Simulation summary

* KAu2P2 [I4/mmm]: BEEF-vdW frequency of the lowest Γ-point optical mode (negative values denote imaginary frequencies) 24.21 1/cm
* MnAs2 [Pnnm]: DFT (LDA) V/N 15.0 Å^3/atom
* SrHOI [P63mc], at 1.5 GPa: PET-OMat-S (machine-learned potential) V/N 22.2 Å^3/atom
* La2Ti4PdRh3 [Amm2]: DFT (r2SCAN) DOS near E_F (about ±0.4 eV) 0.860 states/eV per atom, max. Γ phonon freq. (computed cell) 303.2 1/cm, mixing energy relative to LaTi2Rh2 and LaTi2Pd2 in the I4/mmm structure -10.93 meV/atom
* MgBiSbF12 [P1], +1.5% biaxial strain in the (001) plane: rVV10 V/N 13.9 Å^3/atom
* CaLa2InS [P4/mmm]: WC ΔH_f -1.01 eV/atom
* TlGaSSe [P63mc]: PET-MAD-S 1.6+D3(BJ) (machine-learned potential) frequency of the lowest Γ-point optical mode (negative values denote imaginary frequencies) 18.54 1/cm
* Ti2Ni2GeSi [R3m], on the lattice of Ti2Pt2GeSi: HSE12s calculated E_g^dir 1.167 eV
* In3GaAlP5 [Cm], at 4 GPa: DFT (r2SCAN) V/N 22.4 Å^3/atom
* Ta8AlGaGe2 [P422], +2.4% biaxial strain in the (001) plane: DFT (PBEsol) frequency of the lowest Γ-point optical mode (negative values denote imaginary frequencies) 86.83 1/cm
* Mg2CdZnO4 [R3m], +2% uniaxial strain along [0001]: hybrid DFT (HSE06) calculated E_g^dir 2.930 eV
* 1T-PtS2, -1.5% biaxial strain in the (10-10) plane: DFT (LDA) elastic strain energy 3.914 meV/atom, average in-plane stress (tensile positive) -2.424 GPa
* Sr2MgGa7 [C222]: DFT (r2SCAN) average distance from Mg to its 4 nearest neighbors 2.694 Å
* Cs4Mg2Zn2As3P [Fmm2]: DFT (PBEsol) (remark: without LO-TO splitting) ω_max(Γ) 298 1/cm
* Y4Te3Se3S [C2]: DFT (LDA) average electron effective mass 0.37 m_0
* Ag2Al2S3Se [C2]: M06-SX calculated E_g^dir 3.123 eV
* VNi [Pm-3m]: PET-OMat-S (machine-learned potential) (remark: doubtful: the cell is unstable against strain in DFT) elastic tensor component C11 156.5 GPa, elastic tensor component C12 193.6 GPa, elastic tensor component C44 67.00 GPa
* V3N2 [R-3c]: DFT (PBEsol) DOS near E_F (about ±0.2 eV) 0.730 states/eV per atom, G_H 143.6 GPa, E_VRH 372.1 GPa, elastic tensor component C11 499.2 GPa, elastic tensor component C12 171.6 GPa, elastic tensor component C13 232.9 GPa
* KRbLaBiSe4 [P2/m]: r²SCAN+D3(BJ)-ATM (remark: doubtful) harmonic mean of the directional hole effective masses 0.868 m_0
* InGaSe2 [P-1]: SevenNet-0 (machine-learned potential) V/N 29.2 Å^3/atom
* ZrSnPtS6 [P3m1], +2.25% shear strain between [1-100] and [0001]: HSE06+D3(BJ) calculated band-gap energy 1.01 eV
* NaSrInF6 [P312], at 7.5 GPa: DFT (r2SCAN) frequency of the lowest Γ-point optical mode (negative values denote imaginary frequencies) -73.01 1/cm, mean electronic dielectric constant ε_∞ 2.098, long-wavelength index of refraction (isotropic average) 1.448, extraordinary minus ordinary refractive index -0.018
* CoPt3Ni4 [P4/mmm]: TASK magnetization M 0.80 μB per atom
* ZnGe2O5 [C2/c]: DFT (PBEsol) frequency of the lowest Γ-point optical mode (negative values denote imaginary frequencies) 48.79 1/cm, mean electronic dielectric constant ε_∞ 3.977, long-wavelength index of refraction (isotropic average) 1.994